With rev-vdW-DF2//r2SCAN+rVV10, we obtain for the reaction HfCp(NMe2)3 → C11H22HfN3* + H* (by C-H scission; HfCp(NMe2)3 = (cyclopentadienyl)tris(dimethylamido)hafnium) at a full inhibitor layer of acetic acid (bound by AcOH → C2H3O2* + ½ H2; 7.6 per nm²), less one molecule per cell, on bare ruthenium(0001) (1.57 nm² cell) (remark: not checked against measurements; a product has no bond to the surface, and might desorb) an adsorbed-product state energy with respect to the isolated reactants of 0.54 eV.
With r2SCAN+rVV10, we obtain for the reaction MoCl5 → MoCl4* + Cl* at a full inhibitor layer of methanethiol (bound by MeSH → CH3S* + ½ H2; 7.8 per nm²), less one molecule per cell, on bare Mo(110) (1.54 nm² cell) (remark: not checked against measurements; the inhibitors move aside, over an unknown barrier) an adsorbed-product state energy with respect to the isolated reactants of -2.03 eV.
Calculations on the reaction O-H* + Ru(EtCp)2 → O-Ru(EtCp)* + EtCpH (Ru(EtCp)2 = bis(ethylcyclopentadienyl)ruthenium) at a full inhibitor layer of acetylacetone (enol) (bound by Hacac + OH* → C5H7O2* + H2O; 3.0 per nm²), less one molecule per cell, on hydroxylated monoclinic ZrO2(-111), with 4.5 bridging OH per nm² (1.33 nm² cell) with rev-vdW-DF2//r2SCAN+rVV10 (remark: not checked against measurements; the reference layer relaxed to a lower form) yield an adsorbed-product state energy with respect to the isolated reactants of 1.28 eV and an overall energy change of reaction from isolated reactants to isolated products of 1.43 eV.
Calculations on the reaction of adsorbed cyclo[CCCH₂CH₂CCHCH₂CH] with adsorbed O to adsorbed cyclo[CCCH₂CHCCHCH₂CH] and OH on Ir(111) with RPBE//rev-vdW-DF2 (remark: not checked against measurements) yield an energy change of the surface reaction, each species adsorbed on its own of 0.38 eV.
Calculations on the loss of one Br atom from adsorbed WBr₂ to the W(110) surface, leaving WBr* and Br* with RPBE//rev-vdW-DF2 (remark: this method puts whole depositions too far uphill) yield an energy change of the surface reaction, each species adsorbed on its own of -0.17 eV.
With r2SCAN+rVV10//rev-vdW-DF2, we obtain for the reaction CH3C(CH)NC(CH3)(O)NC(CH2)CH2* → CH3C(CH)NC(CH3)NC(CH2)CH2* + O* on Cu(111) (remark: not checked against measurements) an energy change of the surface reaction, each species adsorbed on its own of -0.64 eV.
With RPBE//rev-vdW-DF2, we obtain for the H₂O + I → HI + OH reaction with all species adsorbed on Rh(111) (remark: not checked against measurements) an energy change of the surface reaction, each species adsorbed on its own of 2.07 eV.
Calculations on the ligand transfer F* + Sn(acac)2 → acac* + SnF(acac), which hands acac to a top Si atom (originally bonded to 3 N and 1 F) on F/NH-terminated β-Si₃N₄(0001) (6.0 F/nm², 6.0 NH/nm²) (1.50 nm² cell) with rev-vdW-DF2//r2SCAN+rVV10 (remark: not checked against measurements; the product has a lower form) yield a ΔE_r from isolated reactants to desorbed products of 0.79 eV and a reaction energy of the product desorption step of 0.92 eV.
With RPBE//rev-vdW-DF2, we obtain for the CHCHC(CHC)CHCH + O → CHCHC(CHC)CHC + OH reaction with all species adsorbed on Co(0001) (remark: not checked against measurements) an energy change of the surface reaction, each species adsorbed on its own of 0.29 eV.
With ωB97M-V//r2SCAN+rVV10, we obtain for the reaction SiCl3* + H* → SiCl2* + HCl(g) (elimination from an adsorbed fragment; the group's Cl leaves with the other site's H, and its Si atom bonds to that site) at the two atoms of one dimer (Si-SiCl3 and Si-H) on otherwise H-passivated Si(001)-2×1 surface (2.36 nm² cell) (remark: not checked against measurements) a reaction energy including product desorption of 2.56 eV, a reaction energy to the adsorbed products, before desorption of 2.32 eV and an E_des (product) of 0.24 eV.
Calculations on the elementary step SiClOC(CH₃)(CHC(CH₃)(O))* → SiOC(CH₃)(CHC(CH₃)(O))* + Cl* over the Si-terminated CoSi₂(111) slab with RPBE//rev-vdW-DF2 (remark: not checked against measurements) yield an energy change of the surface reaction, each species adsorbed on its own of -0.12 eV.
Calculations on the reaction Ru(tmm)(CO)3 → Ru(tmm)(CO)2* + CO (Ru(tmm)(CO)3 = tricarbonyl(trimethylenemethane)ruthenium) at a full inhibitor layer of CF3COOH (bound by CF3COOH + OH* → C2O2F3* + H2O; 3.4 per nm²), less one molecule per cell, on a-SiO₂ with a surface OH coverage of 4.1 per nm² (1.45 nm² cell) with rev-vdW-DF2//r2SCAN+rVV10 (remark: not checked against measurements; one patch of a glass that a learned potential made; the slab has a lower form) yield an adsorbed-product state energy with respect to the isolated reactants of 1.19 eV and an overall energy change of reaction from isolated reactants to isolated products of 1.35 eV.
Calculations on the reaction HfI4 → HfI3* + I* on bare (001) face of TiSi₂ in the C54 structure (Strukturbericht notation) (1.57 nm² cell) with RPBE//r2SCAN+rVV10 (remark: not checked against measurements; other bonds change too; the slab has a lower form) yield an adsorbed-product state energy with respect to the isolated reactants of -2.39 eV.
With optB88-vdW//r2SCAN+rVV10, we obtain for the reaction O-H* + Hf(MeCp)2Me(OMe) → O-Hf(MeCp)2(OMe)* + CH4 (Hf(MeCp)2Me(OMe) = methoxo(methyl)bis(methylcyclopentadienyl)hafnium) at a full inhibitor layer of aniline (bound by aniline + OH* → C6H6N* + H2O; 4.2 per nm²), less one molecule per cell, on amorphous HfO2 with 6.7 OH per nm² (1.19 nm² cell) (remark: not checked against measurements; a surface atom is drawn up, over an unknown barrier; one patch of a glass that a learned potential made) an adsorbed-product state energy with respect to the isolated reactants of -1.00 eV and an overall energy change of reaction from isolated reactants to isolated products of -1.04 eV.
Calculations on the loss of one O atom from adsorbed HCO to the N/Ti-terminated TiN(100) surface, leaving CH* and O* with r2SCAN+rVV10//rev-vdW-DF2 (remark: not checked against measurements) yield an energy change of the surface reaction, each species adsorbed on its own of -0.27 eV.
With HSE06-D3(BJ)//r2SCAN+rVV10, we obtain for the reaction N-H* + Ru(acac)2(CO)2 → N-Ru(acac)(CO)2* + Hacac (Ru(acac)2(CO)2 = bis(acetylacetonato)dicarbonylruthenium) on AlN(0001), with NH2 on three in four of the top Al atoms and NH3 on the rest (1.00 nm² cell) (remark: not checked against measurements; the polar slab has an unscreened field) an adsorbed-product state energy with respect to the isolated reactants of 0.50 eV, an overall energy change of reaction from isolated reactants to isolated products of 0.85 eV, an overall energy change from isolated reactants to isolated products (with annealing of the surface) of -0.51 eV and a byproduct desorption energy, E_des of 0.35 eV.
Calculations on the etch step (*Ge)GeI3 → *GeI + GeI2(g) (GeI2 leaving) on Ge(111) with a single hydrogen atom chemisorbed on each first-layer germanium atom (1.25 nm² cell) with HSE06-D3(BJ)//r2SCAN+rVV10 with a ωB97M-V cluster correction (remark: not checked against measurements) yield a reaction energy (to the adsorbed products, before desorption) of 0.26 eV.
Calculations on the reaction Mo((CH3)3CN)2* → Mo(CH3C(CH2)(CH3)N)((CH3)3CN)* + H* on Si-terminated Mo3Si(110) with rev-vdW-DF2 (remark: this method puts whole depositions too far uphill) yield an energy change of the surface reaction, each species adsorbed on its own of 0.49 eV.
With ωB97M-V//r2SCAN+rVV10, we obtain for the reaction O-H* + MoO2Cl2 → O-MoO2Cl* + HCl at a full inhibitor layer of butylphosphonic acid (bound by BuPO3H2 + OH* → PC4H10O3* + H2O; 3.4 per nm²), less one molecule per cell, on a-MoO₃ surface (4.1 OH nm⁻²) representing the native oxide of molybdenum (1.46 nm² cell) (remark: not checked against measurements; one patch of a glass that a learned potential made; the reference layer relaxed to a lower form) an overall energy change of reaction from isolated reactants to isolated products of 0.16 eV.
With RPBE//rev-vdW-DF2, we obtain for the surface reaction Al(N(CH₃)₂)(ads) → Al(ads) + N(CH₃)₂(ads) on Al₃Ta(110) with Al termination (remark: this method puts whole depositions too far uphill) an energy change of the surface reaction, each species adsorbed on its own of -0.41 eV.
Calculations on the loss of one H atom from adsorbed CH₃NH₂ to the Al/Ir-terminated IrAl(110) surface, leaving CH₂NH₂* and H* with rev-vdW-DF2 (remark: not checked against measurements) yield an energy change of the surface reaction, each species adsorbed on its own of -0.17 eV.
Calculations on CH₃CH₂CH₂CH₃* → CH₃CH₂CH₂CH₂* + H* on the Ni/Si-terminated NiSi(010) surface (lattice parameters b < a < c) with optB88-vdW//rev-vdW-DF2 (remark: not checked against measurements) yield an energy change of the surface reaction, each species adsorbed on its own of -0.53 eV.
With RPBE//rev-vdW-DF2, we obtain for the decomposition of adsorbed SiH₃N(C(CH₃)(NCH₃))(CH₃) to adsorbed N,N'-dimethylacetamidinate and adsorbed SiH₃ over Si-terminated NiSi₂(111) (Me-amd: N,N'-dimethylacetamidinate) (remark: not checked against measurements) an energy change of the surface reaction, each species adsorbed on its own of -0.99 eV.
With rev-vdW-DF2, we obtain for SiH₂I₂(a) → SiHI₂(a) + H(a) on the Si-terminated (10-12) face of TaSi₂ (remark: not checked against measurements) an energy change of the surface reaction, each species adsorbed on its own of -0.46 eV.